Formula, Symmetry, System, Functional, Remark, Result
Cd4ZnS5, R3m, -, DFT-r2SCAN, -, calculated minimum vertical band gap 1.619 eV
GaAlSe3, "Cmc21, No. 36", "nanosheet, N = 2 layers", rVV10, -, calculated minimum vertical band gap 1.707 eV
NbTeSeI2, "C2/m, No. 12", "nanosheet, 1-layer", HSE06+D3, -, calculated minimum vertical band gap 2.022 eV
ordered AgGaS0.5Se1.5(100) surface, "C2, No. 5", 5.4 Å slab, HISS, -, calculated minimum vertical band gap 2.970 eV
ScMoO4F, "C2/m, No. 12", -, HISS, -, calculated minimum vertical band gap 6.142 eV
K5AuP2, R-3m, "(11-20) surface, 8.3 Å film", HISS+SOC, -, calculated minimum vertical band gap 0.387 eV
ordered Sn0.5Si1.5GeC(11-20) surface, "P3m1, No. 156", 7.2 Å slab, DFT-PBEsol, -, calculated minimum vertical band gap 0.406 eV
CuAl2AsSe2(100) surface, "I-4m2, No. 119", 7.9 Å slab, DFT-r2SCAN, -, calculated minimum vertical band gap 0.374 eV
SrLaAgSe3(100) surface, "P21/m, No. 11", 7.6 Å slab, DFT-HSE06, -, calculated minimum vertical band gap 2.016 eV
KCaBrI2(010) surface, "P21/m, No. 11", 6.9 Å slab, DFT-HSE06, -, calculated minimum vertical band gap 4.462 eV
Pb7S2Se2Te3, P-1, -, DFT-HSE06, -, calculated minimum vertical band gap 0.854 eV
Cd2ZnSeTe2, Cm, "(010) surface, 6.6 Å film", HSE03, -, calculated minimum vertical band gap 2.212 eV
Cs2TiF6, Fm-3m, -, HISS+SOC, -, calculated minimum vertical band gap 8.457 eV
YIrO4(001) surface, "P21/c, No. 14", 3.6 Å slab, SCAN+rVV10, -, calculated minimum vertical band gap 0.966 eV
CaPS3, R-3, "sheet, 3 layers", HISS, -, calculated minimum vertical band gap 4.434 eV; hole effective mass (harmonic mean over directions) 2.357 mₑ
AuCuF6(010) surface, "P21/c, No. 14", 5.5 Å slab, DFT (LDA), doubtful: the gap is so narrow that the bands may be crossed or inverted, calculated minimum vertical band gap 0.146 eV